DFT results

r2SCAN predicts that WPtAgAl (F-43m) has a ρ of 13.83 g/cm^3, a mean nearest-neighbor separation of 2.716 Å, a unit-cell parameter a of 6.273 Å and a mean distance between the tungsten site and the 8 closest atoms of 2.716 Å.